Simulation summary

GFN1-xTB (tight binding) run on monoclinic NbW3S3Se5 in Pm finished: volume = 17.8 Å³/atom
r²SCAN run on trigonal LaBiSc2O6 in P-3m1 finished: hole mass (harmonic mean over directions) = 1.524 m_e